| crystal | symmetry | method | result |
|---|---|---|---|
| Ba4GeN4 | P-1 | r²SCAN | electric field gradient V_zz at Ge -3.44 ×10²¹ V/m²; germanium electric field gradient (EFG) asymmetry parameter 0.98; magnitude of C_Q(Ge) 16.3 MHz; highest NQR transition frequency for Ge 2.50 MHz |
| C12H13NO5 | P-1 | r²SCAN+rVV10 | electric field gradient V_zz at N -3.01 ×10²¹ V/m²; nitrogen electric field gradient (EFG) asymmetry parameter 0.95; magnitude of C_Q(N) 1.49 MHz; highest NQR transition frequency for N 1.47 MHz |
| Ca12Au5N2 | C2/m | r²SCAN | electric field gradient V_zz at N -0.51 ×10²¹ V/m²; nitrogen electric field gradient (EFG) asymmetry parameter 0.41; magnitude of C_Q(N) 0.250 MHz; highest NQR transition frequency for N 0.214 MHz |
| Fe2P5O16 | P2/c | r²SCAN+U | electric field gradient V_zz at Fe 1.24 ×10²¹ V/m²; iron electric field gradient (EFG) asymmetry parameter 0.62 |
| Li(NH3)BH4 | Pnma | r²SCAN+rVV10 | electric field gradient V_zz at Li -0.20 ×10²¹ V/m²; lithium electric field gradient (EFG) asymmetry parameter 0.04; magnitude of C_Q(Li) 0.196 MHz; highest NQR transition frequency for Li 0.098 MHz; electric field gradient V_zz at B 0.177 ×10²¹ V/m²; boron electric field gradient (EFG) asymmetry parameter 0.58 |
| NbI5Br | Cm | r²SCAN+rVV10 | electric field gradient V_zz at Nb -6.67 ×10²¹ V/m²; niobium electric field gradient (EFG) asymmetry parameter 0.78; magnitude of C_Q(Nb) 51.6 MHz; highest NQR transition frequency for Nb 8.15 MHz; electric field gradient V_zz at Br 22.7 ×10²¹ V/m²; bromine electric field gradient (EFG) asymmetry parameter 0.22 |
| La2Rh4CuSn3 | P-4m2 | r²SCAN | electric field gradient V_zz at La 3.08 ×10²¹ V/m²; lanthanum electric field gradient (EFG) asymmetry parameter 1; magnitude of C_Q(La) 15.3 MHz; highest NQR transition frequency for La 2.94 MHz; electric field gradient V_zz at Cu 0.08 ×10²¹ V/m²; copper electric field gradient (EFG) asymmetry parameter 0.00 |
| SrScS2F | P4/mmm | r²SCAN | electric field gradient V_zz at F 4.85 ×10²¹ V/m²; fluorine electric field gradient (EFG) asymmetry parameter 0.00 |
| CsBa2NpI8 | P2/m | r²SCAN+U | electric field gradient V_zz at Cs 4.32 ×10²¹ V/m²; cesium electric field gradient (EFG) asymmetry parameter 0.64; magnitude of C_Q(Cs) 0.359 MHz; highest NQR transition frequency for Cs 0.074 MHz; electric field gradient V_zz at Ba 4.51 ×10²¹ V/m²; barium electric field gradient (EFG) asymmetry parameter 0.51 |
| strontium calcium palladium arsenide SrCaPd5As2 | P4/mmm | r²SCAN | electric field gradient V_zz at Sr -3.30 ×10²¹ V/m²; strontium electric field gradient (EFG) asymmetry parameter 0.00; magnitude of C_Q(Sr) 24.4 MHz; highest NQR transition frequency for Sr 4.06 MHz; electric field gradient V_zz at Ca 0.78 ×10²¹ V/m²; calcium electric field gradient (EFG) asymmetry parameter 0.00 |
| C13H9NO5 | P-1 | r²SCAN+rVV10 | electric field gradient V_zz at N -6.01 ×10²¹ V/m²; nitrogen electric field gradient (EFG) asymmetry parameter 0.24; magnitude of C_Q(N) 2.97 MHz; highest NQR transition frequency for N 2.41 MHz |
| mercury niobium fluoride Hg3NbF6 | P-31m | r²SCAN+rVV10 | electric field gradient V_zz at Nb -2.84 ×10²¹ V/m²; niobium electric field gradient (EFG) asymmetry parameter 0.00; magnitude of C_Q(Nb) 22.0 MHz; highest NQR transition frequency for Nb 3.67 MHz; electric field gradient V_zz at F 3.49 ×10²¹ V/m²; fluorine electric field gradient (EFG) asymmetry parameter 0.26 |
| indium sulfide In2S3 | I4_1md | r²SCAN+rVV10 | electric field gradient V_zz at In -10.6 ×10²¹ V/m²; indium electric field gradient (EFG) asymmetry parameter 0.63; magnitude of C_Q(In) 197 MHz; highest NQR transition frequency for In 31.8 MHz |
| CaIrGaAl | Cmc21 | r²SCAN | electric field gradient V_zz at Ca -4.02 ×10²¹ V/m²; calcium electric field gradient (EFG) asymmetry parameter 0.67; magnitude of C_Q(Ca) 3.97 MHz; highest NQR transition frequency for Ca 0.809 MHz; electric field gradient V_zz at Ga 9.22 ×10²¹ V/m²; gallium electric field gradient (EFG) asymmetry parameter 0.13 |
| NbPOCl8 | Pnma | r²SCAN+rVV10 | electric field gradient V_zz at O 9.91 ×10²¹ V/m²; oxygen electric field gradient (EFG) asymmetry parameter 0.18; magnitude of C_Q(O) 6.14 MHz; highest NQR transition frequency for O 1.83 MHz |
| ScTi3Pd12 intermetallic | P4/mmm | r²SCAN | electric field gradient V_zz at Sc 0.34 ×10²¹ V/m²; scandium electric field gradient (EFG) asymmetry parameter 0.00; magnitude of C_Q(Sc) 1.79 MHz; highest NQR transition frequency for Sc 0.383 MHz |
| KH7C3O3 | C2/m | r²SCAN+rVV10 | electric field gradient V_zz at K -1.37 ×10²¹ V/m²; potassium electric field gradient (EFG) asymmetry parameter 0.42; magnitude of C_Q(K) 2.00 MHz; highest NQR transition frequency for K 1.03 MHz |
| Li4NCl | R-3m | r²SCAN | electric field gradient V_zz at N 0.21 ×10²¹ V/m²; nitrogen electric field gradient (EFG) asymmetry parameter 0.00; magnitude of C_Q(N) 0.103 MHz; highest NQR transition frequency for N 0.077 MHz; electric field gradient V_zz at Cl 0.92 ×10²¹ V/m²; chlorine electric field gradient (EFG) asymmetry parameter 0.00 |
| KSeO3F | P-3m1 | r²SCAN | electric field gradient V_zz at F 21.3 ×10²¹ V/m²; fluorine electric field gradient (EFG) asymmetry parameter 0.00 |
| Fe2Ni5Rh intermetallic | Pbam | r²SCAN | electric field gradient V_zz at Fe 1.43 ×10²¹ V/m²; iron electric field gradient (EFG) asymmetry parameter 0.04; electric field gradient V_zz at Rh -1.44 ×10²¹ V/m²; rhodium electric field gradient (EFG) asymmetry parameter 0.86 |
| C3H12Li2N6O7S | C2/c | r²SCAN+rVV10 | electric field gradient V_zz at Li 0.029 ×10²¹ V/m²; lithium electric field gradient (EFG) asymmetry parameter 0.51; magnitude of C_Q(Li) 0.028 MHz; highest NQR transition frequency for Li 0.015 MHz; electric field gradient V_zz at S -0.154 ×10²¹ V/m²; sulfur electric field gradient (EFG) asymmetry parameter 0.93 |
| V2Ni3Pd intermetallic | Pmm2 | r²SCAN | electric field gradient V_zz at Pd 6.92 ×10²¹ V/m²; palladium electric field gradient (EFG) asymmetry parameter 0.34; magnitude of C_Q(Pd) 110 MHz; highest NQR transition frequency for Pd 32.4 MHz |
| La3RhCu intermetallic | P2_1/c | r²SCAN | electric field gradient V_zz at Rh -8.32 ×10²¹ V/m²; rhodium electric field gradient (EFG) asymmetry parameter 0.99; electric field gradient V_zz at Cu -4.34 ×10²¹ V/m²; copper electric field gradient (EFG) asymmetry parameter 0.80; magnitude of C_Q(Cu) 23.1 MHz; highest NQR transition frequency for Cu 12.7 MHz |
| Sr2IO6 | P4/mnc | r²SCAN | electric field gradient V_zz at Sr 7.67 ×10²¹ V/m²; strontium electric field gradient (EFG) asymmetry parameter 0.40; magnitude of C_Q(Sr) 56.6 MHz; highest NQR transition frequency for Sr 9.31 MHz; electric field gradient V_zz at I -3.28 ×10²¹ V/m²; iodine electric field gradient (EFG) asymmetry parameter 0.00 |
| GaTiSe3 | P21/m | r²SCAN+rVV10 | electric field gradient V_zz at Ga 10.2 ×10²¹ V/m²; gallium electric field gradient (EFG) asymmetry parameter 0.28; magnitude of C_Q(Ga) 42.2 MHz; highest NQR transition frequency for Ga 21.4 MHz; electric field gradient V_zz at Ti 1.57 ×10²¹ V/m²; titanium electric field gradient (EFG) asymmetry parameter 0.91 |
| VMo2Cr3 intermetallic | Cmmm | r²SCAN | electric field gradient V_zz at V -0.19 ×10²¹ V/m²; vanadium electric field gradient (EFG) asymmetry parameter 0.75; magnitude of C_Q(V) 0.238 MHz; highest NQR transition frequency for V 0.048 MHz; electric field gradient V_zz at Mo -0.09 ×10²¹ V/m²; molybdenum electric field gradient (EFG) asymmetry parameter 0.74 |
| sodium rhodium iridium selenide Na4Rh3IrSe8 | R-3m | r²SCAN | electric field gradient V_zz at Rh 3.31 ×10²¹ V/m²; rhodium electric field gradient (EFG) asymmetry parameter 0.07 |
| ZrPdCuAl | P63mc | r²SCAN | electric field gradient V_zz at Zr -6.15 ×10²¹ V/m²; zirconium electric field gradient (EFG) asymmetry parameter 0.00; magnitude of C_Q(Zr) 26.2 MHz; highest NQR transition frequency for Zr 7.85 MHz; electric field gradient V_zz at Pd 0.06 ×10²¹ V/m²; palladium electric field gradient (EFG) asymmetry parameter 0.00 |
| Ra2CaC6O6N6 | R-3 | r²SCAN | electric field gradient V_zz at N -5.60 ×10²¹ V/m²; nitrogen electric field gradient (EFG) asymmetry parameter 0.85; magnitude of C_Q(N) 2.77 MHz; highest NQR transition frequency for N 2.67 MHz |
| CoH2Br2 | C2/m | r²SCAN+U+rVV10 | electric field gradient V_zz at Co 8.65 ×10²¹ V/m²; cobalt electric field gradient (EFG) asymmetry parameter 0.01; magnitude of C_Q(Co) 87.8 MHz; highest NQR transition frequency for Co 18.8 MHz; electric field gradient V_zz at H 3.25 ×10²¹ V/m²; hydrogen electric field gradient (EFG) asymmetry parameter 0.00 |
| Ra3Ta2O8 | R-3m | r²SCAN | electric field gradient V_zz at Ta -1.77 ×10²¹ V/m²; tantalum electric field gradient (EFG) asymmetry parameter 0.00; magnitude of C_Q(Ta) 135 MHz; highest NQR transition frequency for Ta 29.0 MHz |
| Pb2AcPaSe6 | R3 | r²SCAN+rVV10 | electric field gradient V_zz at Ac 9.30 ×10²¹ V/m²; actinium electric field gradient (EFG) asymmetry parameter 0.00; electric field gradient V_zz at Pa 2.05 ×10²¹ V/m²; protactinium electric field gradient (EFG) asymmetry parameter 0.00 |